Computed values

At the r2SCAN + Boltzmann transport with a constant mean free path level, LaCuAl<sub>3</sub> (space group I4mm, tetragonal) (r2SCAN-relaxed structure) (remark: not checked against measurements) shows a [ρ(B) − ρ(0)]/ρ(0) (orbital, B ⊥ J, mean of three axes, Bλ = 100 T nm) of 0.80 %, a [ρ(B) − ρ(0)]/ρ(0) (orbital, B ⊥ J, mean of three axes, Bλ = 1000 T nm) of 25 %, an orbital contribution to the longitudinal magnetoresistance at Bλ = 100 T nm, averaged over x, y and z of 0.37 % and an orbital contribution to the longitudinal magnetoresistance at Bλ = 1000 T nm, averaged over x, y and z of 11 %.
According to r2SCAN + Boltzmann transport with a constant mean free path, Li4RhH5 (space group I4/mmm) (r2SCAN structure) (remark: not checked against measurements) has a [ρ(B) − ρ(0)]/ρ(0) (orbital, B ⊥ J, mean of three axes, Bλ = 100 T nm) of 0.41 %, a [ρ(B) − ρ(0)]/ρ(0) (orbital, B ⊥ J, mean of three axes, Bλ = 1000 T nm) of 18 %, an orbital contribution to the longitudinal magnetoresistance at Bλ = 100 T nm, averaged over x, y and z of 0.16 % and an orbital contribution to the longitudinal magnetoresistance at Bλ = 1000 T nm, averaged over x, y and z of 4.8 %.
According to PBEsol + Boltzmann transport with a constant mean free path, BaPdSn<sub>3</sub> (space group I4mm, tetragonal) (r2SCAN-relaxed structure) (remark: not checked against measurements) has a [ρ(B) − ρ(0)]/ρ(0) (orbital, B ⊥ J, mean of three axes, Bλ = 100 T nm) of 2.3 %, a [ρ(B) − ρ(0)]/ρ(0) (orbital, B ⊥ J, mean of three axes, Bλ = 1000 T nm) of 57 %, an orbital contribution to the longitudinal magnetoresistance at Bλ = 100 T nm, averaged over x, y and z of 1.4 % and an orbital contribution to the longitudinal magnetoresistance at Bλ = 1000 T nm, averaged over x, y and z of 23 %.
At the PBEsol + Boltzmann transport with a constant mean free path level, NiPdP (space group P-62m) (r2SCAN structure) (remark: not checked against measurements) shows a [ρ(B) − ρ(0)]/ρ(0) (orbital, B ⊥ J, mean of three axes, Bλ = 100 T nm) of 2.0 %, a [ρ(B) − ρ(0)]/ρ(0) (orbital, B ⊥ J, mean of three axes, Bλ = 1000 T nm) of 52 %, an orbital contribution to the longitudinal magnetoresistance at Bλ = 100 T nm, averaged over x, y and z of 1.0 % and an orbital contribution to the longitudinal magnetoresistance at Bλ = 1000 T nm, averaged over x, y and z of 19 %.
According to HSE06 + Boltzmann transport with a constant mean free path, Pd<sub>5</sub>InSe (space group P4/mmm, tetragonal) (r2SCAN-relaxed structure) (remark: not checked against measurements) has a [ρ(B) − ρ(0)]/ρ(0) (orbital, B ⊥ J, mean of three axes, Bλ = 100 T nm) of 1.3 %, a [ρ(B) − ρ(0)]/ρ(0) (orbital, B ⊥ J, mean of three axes, Bλ = 1000 T nm) of 38 %, an orbital contribution to the longitudinal magnetoresistance at Bλ = 100 T nm, averaged over x, y and z of 0.40 % and an orbital contribution to the longitudinal magnetoresistance at Bλ = 1000 T nm, averaged over x, y and z of 12 %.
At the HSE06 + Boltzmann transport with a constant mean free path level, η-MgZn2 (space group P63/mmc) (r2SCAN structure) (remark: not checked against measurements) shows a [ρ(B) − ρ(0)]/ρ(0) (orbital, B ⊥ J, mean of three axes, Bλ = 100 T nm) of 4.4 %, a [ρ(B) − ρ(0)]/ρ(0) (orbital, B ⊥ J, mean of three axes, Bλ = 1000 T nm) of 110 %, an orbital contribution to the longitudinal magnetoresistance at Bλ = 100 T nm, averaged over x, y and z of 1.8 % and an orbital contribution to the longitudinal magnetoresistance at Bλ = 1000 T nm, averaged over x, y and z of 27 %.
At the LAK + Boltzmann transport with a constant mean free path level, InTaSe<sub>2</sub> (space group P-6m2, hexagonal) (r2SCAN-relaxed structure) (remark: not checked against measurements; the lattice has imaginary phonons at 295 K in one or more functionals) shows a [ρ(B) − ρ(0)]/ρ(0) (orbital, B ⊥ J, mean of three axes, Bλ = 100 T nm) of 1.1 %, a [ρ(B) − ρ(0)]/ρ(0) (orbital, B ⊥ J, mean of three axes, Bλ = 1000 T nm) of 34 %, an orbital contribution to the longitudinal magnetoresistance at Bλ = 100 T nm, averaged over x, y and z of 0.33 % and an orbital contribution to the longitudinal magnetoresistance at Bλ = 1000 T nm, averaged over x, y and z of 5.9 %.
According to r2SCAN + SOC + Boltzmann transport with a constant mean free path, Pt<sub>3</sub>Ga<sub>7</sub> (space group Im-3m, cubic) (r2SCAN-relaxed structure) (remark: not checked against measurements) has a [ρ(B) − ρ(0)]/ρ(0) (orbital, B ⊥ J, mean of three axes, Bλ = 100 T nm) of 3.4 %, a [ρ(B) − ρ(0)]/ρ(0) (orbital, B ⊥ J, mean of three axes, Bλ = 1000 T nm) of 59 %, an orbital contribution to the longitudinal magnetoresistance at Bλ = 100 T nm, averaged over x, y and z of 1.9 % and an orbital contribution to the longitudinal magnetoresistance at Bλ = 1000 T nm, averaged over x, y and z of 31 %.
At the r2SCAN + SOC + Boltzmann transport with a constant mean free path level, Ba<sub>3</sub>Al<sub>2</sub>Ge<sub>2</sub> (space group Immm, orthorhombic) (r2SCAN-optimized geometry with lattice parameters a < b < c) (remark: not checked against measurements) shows a [ρ(B) − ρ(0)]/ρ(0) (orbital, B ⊥ J, mean of three axes, Bλ = 100 T nm) of 1.0 %, a [ρ(B) − ρ(0)]/ρ(0) (orbital, B ⊥ J, mean of three axes, Bλ = 1000 T nm) of 43 %, an orbital contribution to the longitudinal magnetoresistance at Bλ = 100 T nm, averaged over x, y and z of 0.34 % and an orbital contribution to the longitudinal magnetoresistance at Bλ = 1000 T nm, averaged over x, y and z of 5.1 %.
At the PBEsol + Boltzmann transport with a constant mean free path level, Ba3Hg10In (space group Immm) (r2SCAN structure, axes a < b < c) (remark: not checked against measurements) shows a [ρ(B) − ρ(0)]/ρ(0) (orbital, B ⊥ J, mean of three axes, Bλ = 100 T nm) of 6.1 %, a [ρ(B) − ρ(0)]/ρ(0) (orbital, B ⊥ J, mean of three axes, Bλ = 1000 T nm) of 130 %, an orbital contribution to the longitudinal magnetoresistance at Bλ = 100 T nm, averaged over x, y and z of 3.3 % and an orbital contribution to the longitudinal magnetoresistance at Bλ = 1000 T nm, averaged over x, y and z of 42 %.
At the r2SCAN + SOC + Boltzmann transport with a constant mean free path level, Ca<sub>2</sub>MgPd<sub>2</sub> (space group Immm, orthorhombic) (r2SCAN-optimized geometry with lattice parameters a < b < c) (remark: not checked against measurements) shows a [ρ(B) − ρ(0)]/ρ(0) (orbital, B ⊥ J, mean of three axes, Bλ = 100 T nm) of 1.3 %, a [ρ(B) − ρ(0)]/ρ(0) (orbital, B ⊥ J, mean of three axes, Bλ = 1000 T nm) of 33 %, an orbital contribution to the longitudinal magnetoresistance at Bλ = 100 T nm, averaged over x, y and z of 0.73 % and an orbital contribution to the longitudinal magnetoresistance at Bλ = 1000 T nm, averaged over x, y and z of 14 %.
According to HSE06 + Boltzmann transport with a constant mean free path, Ni2In-type Zr<sub>2</sub>Al (r2SCAN-relaxed structure) (remark: not checked against measurements) has a [ρ(B) − ρ(0)]/ρ(0) (orbital, B ⊥ J, mean of three axes, Bλ = 100 T nm) of 0.83 %, a [ρ(B) − ρ(0)]/ρ(0) (orbital, B ⊥ J, mean of three axes, Bλ = 1000 T nm) of 30 %, an orbital contribution to the longitudinal magnetoresistance at Bλ = 100 T nm, averaged over x, y and z of 0.23 % and an orbital contribution to the longitudinal magnetoresistance at Bλ = 1000 T nm, averaged over x, y and z of 8.0 %.
At the r2SCAN + SOC + Boltzmann transport with a constant mean free path level, MgZn2-type HfAl<sub>2</sub> (r2SCAN-relaxed structure) (remark: not checked against measurements) shows a [ρ(B) − ρ(0)]/ρ(0) (orbital, B ⊥ J, mean of three axes, Bλ = 100 T nm) of 5.5 %, a [ρ(B) − ρ(0)]/ρ(0) (orbital, B ⊥ J, mean of three axes, Bλ = 1000 T nm) of 150 %, an orbital contribution to the longitudinal magnetoresistance at Bλ = 100 T nm, averaged over x, y and z of 1.9 % and an orbital contribution to the longitudinal magnetoresistance at Bλ = 1000 T nm, averaged over x, y and z of 24 %.
At the PBEsol + Boltzmann transport with a constant mean free path level, Ir<sub>5</sub>Sn<sub>7</sub> (space group I4mm, tetragonal) (r2SCAN-relaxed structure) (remark: not checked against measurements) shows a [ρ(B) − ρ(0)]/ρ(0) (orbital, B ⊥ J, mean of three axes, Bλ = 100 T nm) of 2.1 %, a [ρ(B) − ρ(0)]/ρ(0) (orbital, B ⊥ J, mean of three axes, Bλ = 1000 T nm) of 37 %, an orbital contribution to the longitudinal magnetoresistance at Bλ = 100 T nm, averaged over x, y and z of 1.1 % and an orbital contribution to the longitudinal magnetoresistance at Bλ = 1000 T nm, averaged over x, y and z of 21 %.
At the LAK + Boltzmann transport with a constant mean free path level, V<sub>3</sub>CAs (space group Cmcm, orthorhombic) (r2SCAN-optimized geometry with lattice parameters a < c < b) (remark: not checked against measurements) shows a [ρ(B) − ρ(0)]/ρ(0) (orbital, B ⊥ J, mean of three axes, Bλ = 100 T nm) of 2.1 %, a [ρ(B) − ρ(0)]/ρ(0) (orbital, B ⊥ J, mean of three axes, Bλ = 1000 T nm) of 39 %, an orbital contribution to the longitudinal magnetoresistance at Bλ = 100 T nm, averaged over x, y and z of 0.98 % and an orbital contribution to the longitudinal magnetoresistance at Bλ = 1000 T nm, averaged over x, y and z of 17 %.
At the r2SCAN + Boltzmann transport with a constant mean free path level, NaTl (space group Cmcm, orthorhombic) (r2SCAN-optimized geometry, lattice parameters a > b > c) (remark: not checked against measurements) shows a [ρ(B) − ρ(0)]/ρ(0) (orbital, B ⊥ J, mean of three axes, Bλ = 100 T nm) of 4.5 %, a [ρ(B) − ρ(0)]/ρ(0) (orbital, B ⊥ J, mean of three axes, Bλ = 1000 T nm) of 87 %, an orbital contribution to the longitudinal magnetoresistance at Bλ = 100 T nm, averaged over x, y and z of 2.1 % and an orbital contribution to the longitudinal magnetoresistance at Bλ = 1000 T nm, averaged over x, y and z of 26 %.